DFT-PBEsol run on pyrite-type CdSe2, neutral selenium antisite on the cadmium site (Se_Cd), 24-atom cell, Se-rich finished: defect formation energy = 1.69 eV
SevenNet-0 (machine-learned potential) run on Cu2Sc5 (#15), neutral interstitial helium atom (He_i), 28-atom cell, Sc-rich finished: defect formation energy = -1.21 eV
DFT-HSE06 run on GeSi4C2 (#8), neutral silicon-site vacancy (V_Si) (site 1 of 8), 42-atom cell, from the pure elements (remark: doubtful: it includes the strain energy of another functional's geometry) finished: defect formation energy = -0.28 eV
BEEF-vdW run on Sn4Ag2Ni3Pd3 (#10), neutral palladium-site vacancy (V_Pd) (14-fold site), 24-atom cell, from the pure elements (remark: doubtful: it includes the strain energy of another functional's geometry) finished: defect formation energy = 0.63 eV
DFT (LDA) run on Zn6S5Se (#21), neutral interstitial oxygen atom (O_i), 24-atom cell, from the pure elements (remark: doubtful: it includes the strain energy of another functional's geometry) finished: defect formation energy = -0.50 eV
DFT (LDA) run on InAgTe2 (#115), neutral silver-site vacancy (V_Ag), 32-atom cell, from the pure elements finished: defect formation energy = 0.38 eV
DFT-HSE06 run on Zn3Cu2Ca (#191), neutral calcium-site vacancy (V_Ca), 36-atom cell, from the pure elements (remark: doubtful: it includes the strain energy of another functional's geometry) finished: defect formation energy = 2.58 eV
rev-vdW-DF2 run on MoTiW2Te8 (#25), neutral interstitial copper atom (Cu_i), 24-atom cell, from the pure elements (remark: doubtful: it includes the strain energy of another functional's geometry) finished: defect formation energy = 1.36 eV